Calculated properties

Compound; Space group; Method; Result
rhombohedral Sc3In3TiSe8; R-3m; DFT-PBEsol; "arithmetic mean of the Voigt and Reuss shear moduli 28.62 GPa; E_VRH 69.73 GPa; elastic stiffness constant C11 86.34 GPa; elastic stiffness constant C12 21.85 GPa; elastic stiffness constant C13 21.76 GPa"
tetragonal CoPtCu2; P4mm; EAM (force field); "arithmetic mean of the Voigt and Reuss shear moduli 50.80 GPa; E_VRH 136.9 GPa; elastic stiffness constant C11 223.9 GPa; elastic stiffness constant C12 91.98 GPa; elastic stiffness constant C13 134.2 GPa; elastic stiffness constant C33 179.0 GPa"
Zr3FeAl3Si2; P-62m; PET-OMat-S (machine-learned potential); "arithmetic mean of the Voigt and Reuss shear moduli 76.07 GPa; E_VRH 190.6 GPa; elastic stiffness constant C11 210.2 GPa; elastic stiffness constant C12 86.95 GPa; elastic stiffness constant C13 87.91 GPa; elastic stiffness constant C33 209.1 GPa"
tetragonal RuNi2Al3; P4/mmm; PET-OMat-S (machine-learned potential); "arithmetic mean of the Voigt and Reuss shear moduli 90.11 GPa; E_VRH 229.1 GPa; elastic stiffness constant C11 241.9 GPa; elastic stiffness constant C12 133.3 GPa; elastic stiffness constant C13 116.9 GPa; elastic stiffness constant C33 283.8 GPa"
triclinic MgGaAlSe2TeS; P1; DFT-PBEsol; "arithmetic mean of the Voigt and Reuss shear moduli 17.96 GPa; E_VRH 45.93 GPa; maximum zone-centre phonon frequency ω_max of the modelled cell 405.5 cm⁻¹; ΔE_mix vs. C2 MgGaAlSe2Te2 and C2 MgGaAlSe2S2 7.889 meV atom⁻¹; Poisson's ratio (Voigt–Reuss–Hill average) 0.279; longitudinal acoustic velocity (polycrystalline average) 3.812 km s⁻¹"
Ca12Sn3SiO4; Im-3m; MACE-MPA-0 (machine-learned potential); "arithmetic mean of the Voigt and Reuss shear moduli 43.55 GPa; E_VRH 105.2 GPa; maximum zone-centre phonon frequency ω_max of the modelled cell 311.3 cm⁻¹; ΔE_mix vs. Pm-3m Ca3SnO and Pm-3m Ca3SiO -0.212 meV atom⁻¹; Poisson's ratio (Voigt–Reuss–Hill average) 0.208; longitudinal acoustic velocity (polycrystalline average) 5.905 km s⁻¹"
tetragonal Sc4TiN4; I4/m; PET-OMat-S (machine-learned potential); "arithmetic mean of the Voigt and Reuss shear moduli 115.0 GPa; E_VRH 279.5 GPa; elastic stiffness constant C11 325.4 GPa; elastic stiffness constant C12 88.94 GPa; elastic stiffness constant C13 84.90 GPa; elastic stiffness constant C33 302.0 GPa"
orthorhombic SrSc2S4; Cmcm; MACE-MPA-0 (machine-learned potential); "arithmetic mean of the Voigt and Reuss shear moduli 35.64 GPa; E_VRH 90.85 GPa; maximum zone-centre phonon frequency ω_max of the modelled cell 353.5 cm⁻¹; Poisson's ratio (Voigt–Reuss–Hill average) 0.275; longitudinal acoustic velocity (polycrystalline average) 5.883 km s⁻¹; isotropic aggregate V_S 3.280 km s⁻¹"
hexagonal Zr3Ti3Ge2Si; P-62m; PET-MAD-S 1.6 (machine-learned potential); "arithmetic mean of the Voigt and Reuss shear moduli 62.20 GPa; E_VRH 156.7 GPa; elastic stiffness constant C11 187.9 GPa; elastic stiffness constant C12 68.88 GPa; elastic stiffness constant C13 76.90 GPa; elastic stiffness constant C33 159.2 GPa"
monoclinic Mg2Hg2PbGe3As8; C2; PET-OMat-S (machine-learned potential); "arithmetic mean of the Voigt and Reuss shear moduli 22.02 GPa; E_VRH 57.21 GPa; maximum zone-centre phonon frequency ω_max of the modelled cell 275.1 cm⁻¹; ΔE_mix vs. I-4 MgHgPb2As4 and I-4 MgHgGe2As4 7.470 meV atom⁻¹; Poisson's ratio (Voigt–Reuss–Hill average) 0.299; longitudinal acoustic velocity (polycrystalline average) 3.696 km s⁻¹"
tetragonal Fe5PtPd4; P4/mmm; PET-OMat-S (machine-learned potential); "arithmetic mean of the Voigt and Reuss shear moduli 77.61 GPa; E_VRH 198.3 GPa; elastic stiffness constant C11 277.9 GPa; elastic stiffness constant C12 34.92 GPa; elastic stiffness constant C13 119.0 GPa; elastic stiffness constant C33 243.2 GPa"
monoclinic Ba2Pt2Ga2SnPbGe2; C2; PET-OMAD-S (machine-learned potential); "arithmetic mean of the Voigt and Reuss shear moduli 30.67 GPa; E_VRH 80.15 GPa; maximum zone-centre phonon frequency ω_max of the modelled cell 209.5 cm⁻¹; ΔE_mix vs. Aem2 BaPtGaSnGe and Aem2 BaPtGaPbGe 1.782 meV atom⁻¹; Poisson's ratio (Voigt–Reuss–Hill average) 0.307; longitudinal acoustic velocity (polycrystalline average) 3.483 km s⁻¹"